First-principles data

With HSE06 ΔSCF on r²SCAN+rVV10 geometries, we obtain for a Xe atom (bonded to 2 F) of intact adsorbed XeF2 on hydroxylated anatase TiO2(001) surface (4.7 terminal OH/nm²) (areal coverage of 0.78 per square nanometer) (remark: not checked against measurements; the real surface's full reconstruction is left out; at best metastable, as a reacted form is lower; less sure, as electrons probably drifted into a level that the hole pulls down) a shift in Xe 3d5/2 core ionisation energy relative to xenon attached to 2 F in XeF2 gas of -1.28 eV.